1. Cd2Zn4STe2Se3 [Cm]: Stillinger-Weber (force field) Hill shear modulus 32.32 GPa, Young's modulus (Voigt–Reuss–Hill average) 83.51 GPa, ω$_{max}$(Γ) of the simulation cell 410.1 cm^-1, ΔH$_{mix}$ relative to Cd$_{2}$Zn$_{4}$STe$_{5}$ (Cm) and Cd$_{2}$Zn$_{4}$SSe$_{5}$ (Cm) -0.001 meV/atom, Poisson's ratio (Hill) 0.292, polycrystalline longitudinal sound velocity 4.506 km s⁻¹
2. Mn3Co2 [C2/m], (110) surface, 8.8 Å film: DFT-r2SCAN (remark: doubtful) WF 4.39 eV